First-principles data

| formula | symmetry | case | theory | result |
|---|---|---|---|---|
| Y2RuPdZn | Imm2 | on the lattice of Y2RuNiZn | DFT-PBEsol | lowest optical phonon at the zone centre (negative if imaginary) 108.8 cm⁻¹ |
| Al4Pt2Ru | No. 166 | +2% axial strain along [0001] at fixed cross-section | DFT (r2SCAN) | lowest optical phonon at the zone centre (negative if imaginary) 94.23 cm⁻¹ |
| In4GaAlP6 | P3m1 | - | PET-OMAD-S+D3(BJ) (machine-learned potential) | lowest optical phonon at the zone centre (negative if imaginary) 34.06 cm⁻¹; mean lattice thermal conductivity at 300 K 24.07 W/(m K); lattice thermal conductivity across the c axis at 300 K 26.47 W/(m K); lattice thermal conductivity along the c axis at 300 K 19.26 W/(m K); mean lattice thermal conductivity at 300 K with a single isotope of each element 24.30 W/(m K) |
| KLiO | P4/nmm | - | hybrid DFT (HSE06) | lowest optical phonon at the zone centre (negative if imaginary) 122.8 cm⁻¹ |
| SnTi2 | No. 194 | ε_biax = -1.5% in the (0001) plane | DFT (r2SCAN) | lowest optical phonon at the zone centre (negative if imaginary) 64.32 cm⁻¹ |
| ThCa2S4 | No. 65 | uniaxial strain ∥ [001]: -1.5% | r2SCAN+D3(BJ)-ATM | lowest optical phonon at the zone centre (negative if imaginary) 62.54 cm⁻¹; mean electronic relative permittivity 4.579; long-wavelength refractive index (mean over directions) 2.140 |
| GaIn3Te2Se2 | No. 160 | strained +2.25% in shear between [1-100] and [11-20] | PET-MAD-S 1.6+D3(BJ) (machine-learned potential) | lowest optical phonon at the zone centre (negative if imaginary) 18.72 cm⁻¹ |
| Sn2Mn2Sr | No. 139 | - | hybrid DFT (HSE06) | lowest optical phonon at the zone centre (negative if imaginary) 33.84 cm⁻¹ |
| Pd3NbMg2 | No. 123 | ε_biax = -1% in the (100) plane | DFT (r2SCAN) | lowest optical phonon at the zone centre (negative if imaginary) 86.77 cm⁻¹ |
| In2CaTe4 | No. 82 | - | DFT-PBEsol | lowest optical phonon at the zone centre (negative if imaginary) 47.35 cm⁻¹; mean electronic relative permittivity 9.227; long-wavelength refractive index (mean over directions) 3.038 |
| Al2Ga4N3P3 | No. 21 | - | DFT-PBEsol | lowest optical phonon at the zone centre (negative if imaginary) 115.3 cm⁻¹ |
| SrMgO2 | P3121 | - | PBEsol+D3 | lowest optical phonon at the zone centre (negative if imaginary) 42.22 cm⁻¹ |
| V2WTaS8 | No. 25 | - | r2SCAN+D3(BJ) | lowest optical phonon at the zone centre (negative if imaginary) 26.36 cm⁻¹ |
| SnZnF6 | No. 148 | - | DFT-PBEsol | lowest optical phonon at the zone centre (negative if imaginary) 104.7 cm⁻¹ |
| ZrTi4N4 | No. 87 | - | DFT (r2SCAN) | lowest optical phonon at the zone centre (negative if imaginary) 185.0 cm⁻¹ |
| InAlCd4Sr2Si2 | No. 5 | at 1 GPa | PET-OMAD-S (machine-learned potential) | lowest optical phonon at the zone centre (negative if imaginary) 50.80 cm⁻¹ |